formula & symmetry & method & result \\
\hline
titanium oxide Ti$_{3}$O & P$\bar{3}$1c & DFT-r2SCAN & titanium phonon band centre 247 cm⁻¹; oxygen phonon band centre 435 cm⁻¹ \\
BaPdSi & P213 & DFT-r2SCAN & barium phonon band centre 83 cm⁻¹; palladium phonon band centre 123 cm⁻¹; silicon phonon band centre 262 cm⁻¹ \\